Calculated properties

2H-tungsten disulfide in P6<sub>3</sub>/mmc, Mg interstitial; DD-RSH-CAM; distance between Mg and its nearest neighbor S in the +2 charge state: 2.48 Å
Dy2O3 in Ia-3, interstitial Ta; r2SCAN (remark: the spin is unsure; a lower state may be missing; 4f moments left out); unpaired-electron count n<sub>unp</sub> at a net charge of -1: 0.0; Ta site-projected magnetic moment inside the PAW augmentation sphere, defect charge +4: 0.51 μ_B; Ta site-projected magnetic moment inside the PAW augmentation sphere, defect charge +3: 1.11 μ_B; Ta site-projected magnetic moment inside the PAW augmentation sphere, defect charge +2: 1.63 μ_B; Ta site-projected magnetic moment inside the PAW augmentation sphere, defect charge +1: 1.04 μ_B; Ta site-projected magnetic moment inside the PAW augmentation sphere, defect charge 0: 0.43 μ_B
InGaZnO<sub>4</sub> quenched into the amorphous state at 3 K ps⁻¹, O atom (of those within 4 Å) whose 1s level changes most at an O vacancy (charge +2); r2SCAN ΔSCF (remark: not checked against measurements; a learned potential made the glass; without the cell's charged background, about 0.2 eV higher per unit of positive charge; some sites aren't minima in HSE06; some sites include a lasting rearrangement of the glass); mean O 1s core-level binding-energy shift over the 3 sites bonded to 1 In, 1 Ga and 1 Zn (relative to the O mean in the defect-free film): -0.07 eV; mean O 1s core-level binding-energy shift over the 3 sites bonded to 1 In, 1 Ga and 2 Zn (relative to the O mean in the defect-free film): 0.44 eV
B-tantalum pentoxide, Pt-for-Ta substitution; r2SCAN with HSE06 band edges (remark: spin-orbit coupling matters here, and is left out; less sure for a partly filled d or f shell; the host's gap is unsure); charge-state transition level (0/-) referenced to the VBM: 1.52 eV; charge-state transition level (0/-) under the CBM: 3.22 eV
baddeleyite (zirconia), N interstitial, charge-state-specific ground-state geometry; DD-r2SCAN (remark: not checked against measurements); relaxation volume for q = +1, E<sub>F</sub> at the VBM: 1.6 Å^3; Ω<sub>rel</sub> for q = +1 with E<sub>F</sub> at the conduction-band minimum: 1.9 Å^3; sensitivity of the defect formation energy to biaxial tensile strain in the (001) plane, charge state +1, electron chemical potential at the VBM: -74 meV/%; rate of change of formation energy with axial tensile strain, stress applied along [100] only, charge +1, electron chemical potential at the valence band maximum: 15 meV/%
an isolated pair of neutral Ar and Hf atoms, lowest electronic state found, classical scattering by the repulsive part of the potential, by centre-of-mass energy; scalar-relativistic r2SCAN (remark: not checked against measurements); momentum-transfer cross section at 100 eV: 4.31 Å²; momentum-transfer cross section at 300 eV: 2.60 Å²; momentum-transfer cross section at 1000 eV: 1.37 Å²; momentum-transfer cross section at 3000 eV: 0.712 Å²
Ag 4-atom cluster on α-cristobalite SiO<sub>2</sub>(101) with 4.9 F per square nanometre, most stable configuration found, no reaction with the surface; rev-vdW-DF2 (remark: the same calculation in r2SCAN+rVV10 missed its lab check); energy gain per atom on clustering of isolated adatoms (positive if clustering is favorable): 1.13 eV; adatom detachment energy (one atom, final state an isolated adatom): 1.96 eV; energy per metal atom referenced to the bulk phase of the metal: 1.48 eV; average binding energy per atom of the supported cluster, free-atom reference (positive = bound): 1.28 eV; energy required to break up into separate 2- and 2-atom clusters on the surface: 1.03 eV
Ti(OiPr)4 adsorbed on hydroxylated bixbyite Y2O3(111), with 3.1 bridging OH per nm², adsorbed as the whole molecule, 0.52 per square nanometre; ωB97M-V//r2SCAN+rVV10 (remark: not checked against measurements); E<sub>ad</sub> (negative values indicate attraction to the surface): -3.35 eV
one Bi atom on free-standing monolayer h-BN with a 21.8° tilt boundary of pentagons and heptagons, with N-N bonds, where it lands from below; r2SCAN+rVV10 (remark: this method missed its lab check); out-of-plane position relative to the sheet centre plane: -2.29 Å
gaseous V(NMe2)3, name: tris(dimethylamido)vanadium; r2SCAN-D4//ωB97X-D3(BJ) (remark: not checked against measurements); vertical ionisation energy (VIE): 6.23 eV; AIE: 5.60 eV; EA_adiab: 0.39 eV; E(neutral) − E(anion) at the anion's equilibrium geometry: 1.11 eV
Ti(N(CH<sub>3</sub>)<sub>2</sub>)(NH)* + H* → Ti(NH)* + HN(CH<sub>3</sub>)<sub>2</sub>* on the N/Ti-terminated TiN(100) surface; rev-vdW-DF2 (remark: the saddle is only one stage's, and another may be higher; DFT didn't follow the whole path); titanium-nitrogen distance in the activated complex (bond being broken): 3.61 Å; d(N–H) at the transition state for the incipient bond: 1.02 Å; TS imaginary mode frequency with a frozen slab (absolute value): 62 1/cm; net charge on the adsorbate at the saddle point (Bader partitioning): 0.01 e; ΔZPE‡ (forward): 0.12 eV
tetragonal Y-Co-In compound YCoIn<sub>5</sub> in P4/mmm, r2SCAN-optimized geometry; HSE06 + Boltzmann transport with a constant mean free path (remark: the same calculation in r2SCAN missed its lab check); ordinary R<sub>H</sub> at 295 K (H ∥ a, low-field limit, negative if electron-like): 2.42 ×10⁻¹⁰ m³/C; low-field ordinary R<sub>H</sub> (295 K, H ∥ c): -3.28 ×10⁻¹⁰ m³/C; ordinary Hall coefficient R<sub>0</sub> in the weak-field limit at 295 K, averaged over directions (negative for electron-like carriers): 0.521 ×10⁻¹⁰ m³/C
amorphous In-Ga-Zn oxide (In:Ga:Zn = 3:1:2), O atom (bonded to 4 Zn; 2.66 Å from the defect) at interstitial H (charge -1; as H on metal; nearest metals Ga at 1.6 Å, Zn at 2.1 Å, In at 3.1 Å, Zn at 3.2 Å and In at 3.3 Å); r2SCAN (remark: not checked against measurements; a learned potential made the glass; usually not the lowest form at this charge; includes a lasting rearrangement of the glass; without the cell's charged background, about 0.2 eV higher per unit of positive charge; with the core hole its sign may differ); initial-state chemical shift of the O 1s binding energy from its mean in the defect-free film: -0.10 eV; initial-state ΔBE(O 1s) vs. the same atom without the defect: -0.07 eV
diamond cubic silicon, substitutional Sb atom neighboring a vacancy, charge -2, spin 1/2, about D3d symmetry, nucleus: Si with 4 Si at 2.36 Å, 3.84 Å from the atom with the most spin, mean of 6 alike; HSE06 (remark: probably depends on the cell's size; sensitive to the k-mesh; rough, as it's sensitive to the k-mesh; the isotropic part lacks core polarization); ²⁹Si principal hyperfine coupling constant (smallest in magnitude): -4.20 MHz; intermediate-magnitude principal value of the ²⁹Si hyperfine tensor: -4.27 MHz; ²⁹Si principal hyperfine coupling constant of largest magnitude: -4.63 MHz
a shorted capacitor of wurtzite Al0.67Sc0.33N (0001) between Zr-ended ZrB2(0001) electrodes, 8 cation planes thick, ordered alloy with zigzag chains of the rarer cation, AlB2-type ZrB2 strained to fit the film, abrupt single-domain model, at the interface that the polarization points away from; r2SCAN+rVV10 (remark: not checked against measurements); d<sub>int</sub> (last cation plane of the film to first plane of the electrode): 2.37 Å; intralayer buckling of the electrode's 1st layer: 0.01 Å; electrode Bader charge (half nearest the interface): 6.53 e/nm²; mean Bader charge on the outermost nitrogen atoms of the film: -2.22 e; max. height of film N above the film's terminating cation layer: 0.73 Å
gas-phase reaction e + ZrF(OH) → OH⁺ + ZrF + 2e; PBE0-D3(BJ)//ωB97X-D3(BJ) (remark: not checked against measurements; a ground state's spin is unsure); thermochemical threshold at 0 K: 18.57 eV
gas-phase ion-pair formation e⁻ + Ru(acac)2(CO) → Ru(acac)2⁻ + CO⁺ + e⁻, acac: acetylacetonato; PBE0-D3(BJ)//ωB97X-D3(BJ) (remark: not checked against measurements); thermochemical threshold at 0 K: 14.80 eV
clean AlAs(110), band of the antisymmetric C-H stretch of CH3 bonded to C (6 modes per cell) at the reacting site after the step AsH2C(CH3)3(g) → AsHC(CH3)3* + H* (at two bonded surface atoms (bare Al and bare As)), 1.4 nm² cell; PBEsol (remark: the product may have lower forms); avg. bond length (stretching bonds): 1.106 Å
Ru(0001) (clean surface), ordered monolayer of the phosphonic acid C4H11O3P (R-PO(OH)2 → RPO3H* + ½ H2, R = butyl), 4.54 molecules per square nanometre, with 2 in the computational cell; BEEF-vdW on rev-vdW-DF2 geometries (remark: not checked against measurements); grafting energy per molecule from the vapour onto the ungrafted surface (favourable when negative): -1.66 eV; Φ<sub>bare</sub>: 5.23 eV
silicon-rich hydrogenated amorphous silicon nitride (SiN:H) with 13% H (modelled as Si52N56H16), reaction Si-N + H2 → Si-H + H-N of one molecule with one Si-N bond, at one 1.71 Å bond picked as typical, with the attacked Si bonded to 4 N, and the leaving N to 3 Si at angles of 105° and 117° to the bond, with the molecule beside it, before it reacts; r2SCAN+rVV10 (remark: the glass is a bond-switching model); net Bader charge of the silicon atom under attack: 3.08 e; partial charge (Bader) on the leaving N: -2.31 e; q<sub>Bader</sub>(attacking H of the molecule): 0.00 e; QTAIM charge of the transferred H atom: -0.01 e
an isolated pair of neutral Nb and Pd atoms, lowest electronic state found, relative to the separate atoms; scalar-relativistic LDA (remark: not checked against measurements); interaction energy ΔE<sub>int</sub> at 2.2 Å: -3.913 eV
free pair of neutral manganese and selenium atoms, lowest-energy state found, ratio of the interatomic potential to the unscreened nuclear repulsion; scalar-relativistic r2SCAN (remark: not checked against measurements); screening function φ(0.25 Å): 0.182; screening function φ(0.3 Å): 0.143; screening function φ(0.35 Å): 0.115; screening function φ(0.4 Å): 0.0887; screening function φ(0.45 Å): 0.0695; screening function φ(0.5 Å): 0.0556
aqueous oxidation of the Si-Si bond of SiH3-SiH3 (a cluster model of silicon) by H2SO5, 1 mol dm⁻³ preassociated etchant, 3 further water molecules treated explicitly, oxidation in one elementary step; DLPNO-CCSD(T)/CBS//B3LYP-D4 plus ωB97M-V/SMD solvation (remark: this method missed its lab check; the change with temperature is unreliable); log10(k<sub>Eyring</sub>/s⁻¹) per bond at 80 °C with 1 mol/L pre-associated etchant: -6.7; log10(k<sub>Eyring</sub>/s⁻¹) per bond at 130 °C with 1 mol/L pre-associated etchant: -5.2
gas-phase reaction e + CuS → Cu⁺ + S + 2e; PBE0-D3(BJ)//ωB97X-D3(BJ) (remark: not checked against measurements); thermochemical threshold at 0 K: 10.87 eV
vacancy-compensated La-doped Pca2₁ Hf<sub>0.5</sub>Zr<sub>0.5</sub>O<sub>2</sub>, La on 6.25% of cation sites and vacancies on 1.56% of O sites, uniform switching through the tetragonal structure, (111) film, ε<sub>biax</sub> = -2%, one quasirandom Hf<sub>15</sub>Zr<sub>15</sub>La<sub>2</sub>O<sub>63</sub> cell; PBEsol (remark: not checked against measurements); switching barrier E<sub>b</sub>: 55.6 meV per formula unit; E<sub>reversed</sub> − E<sub>initial</sub> (dopants fixed in place): 47.5 meV per formula unit; spontaneous polarization P<sub>s</sub> (half the switched charge along c): 48.0 μC cm⁻²
fluorinated (-111) surface of monoclinic HfO<sub>2</sub> with 18.3 fluorine atoms per square nanometer, one impact of a neutral 15 eV Ar atom, incident along the normal, on a line that passes 1.14 Å from F 1.0 Å above the top and 1.30 Å from Hf 0.5 Å below the top, slab at 0 K; r2SCAN molecular dynamics (remark: not checked against measurements; one trajectory, not a mean); number of the slab's bonds left broken (between the atoms that remain, after relaxing): 1; number of new bonds in the slab (between the atoms that remain, after relaxing): 0.00
gas-phase reaction IrCp(chd) → IrCp + chd, chd: 1,3-cyclohexadiene; PBE0-D3(BJ) (remark: not checked against measurements); bond dissociation enthalpy (BDE) at 298 K: 465.7 kJ/mol; entropy of reaction, ΔS<sub>rxn</sub> (T = 298 K, P = 1 bar): 210 J/(mol K)
borophosphosilicate glass (Si<sub>28</sub>B<sub>6</sub>P<sub>4</sub>O<sub>75</sub>, B:P:Si = 3:2:14), one Ar atom, at one cell's bottleneck, in a ring of 5 Si, 1 B, 1 P and 7 O atoms, centred 2.24 Å from the nearest atom of the undisturbed glass, closest contact Ar to B 2.65 Å; r2SCAN on r2SCAN+rVV10 geometries (remark: not checked against measurements; the glass is a bond-switching model); activation energy of permeability (peak of the lowest-barrier path across the glass, gas-phase reference): 1.10 eV; overall diffusion barrier along the optimal minimum-energy path (MEP) through the glass, referenced to the lowest-energy site: 1.14 eV
the reaction AlH3F* → AlH2F* + H* on Al/Ir-terminated IrAl(110); rev-vdW-DF2 (remark: this method missed its lab check; the barrier may be too low, as DFT didn't follow the whole path); E<sub>a</sub> from the adsorbed reactant: 0.19 eV
amorphous Si3N4 with 4.3 NH2 and 4.3 NH per nm², reaction [C5H7O2]* + MoCp2H2 → H* + [C5H7O2]MoH(C5H5)2 (MoCp2H2 = bis(cyclopentadienyl)dihydridomolybdenum) at a full inhibitor layer of acetylacetone (enol) (bound by Hacac + NH2* → C5H7O2* + NH3; 3.4 per nm²), less one molecule per cell,, 1.16 nm² cell; optB88-vdW//r2SCAN+rVV10 (remark: not checked against measurements; its edge-sharing tetrahedra may be unusually reactive; one patch of a glass that a learned potential made; the slab has a lower form); reaction energy before product desorption, relative to the separated reactants: -0.20 eV
Al<sub>2</sub>O<sub>3</sub>(0001) (α phase, clean surface), reacted SiH2 (split into Si (on O) and 2 × H (on Al)), 0.73 nm⁻² coverage; r2SCAN on r2SCAN+rVV10 geometries (remark: other products may be lower); ΔE<sub>vac</sub> (adsorbate-covered minus adsorbate-free surface): 1.13 eV
the reaction SiClI* → SiI* + Cl* on Si-terminated Mo3Si(110); rev-vdW-DF2; chlorine-silicon distance in the activated complex (bond being broken): 2.92 Å; TS imaginary mode frequency with a frozen slab (absolute value): 144 1/cm; net charge on the adsorbate at the saddle point (Bader partitioning): -0.54 e; ΔZPE‡ (forward): -0.01 eV